DFT results

Formula, Symmetry, Functional, Remark, Energy of mixing from AgB and AgC in the P63/mmc structure [meV/atom]
hexagonal Ag2BC, P-6m2, SevenNet-0 (machine-learned potential), doubtful: the cell and its end members may not have kept one structure, -65.34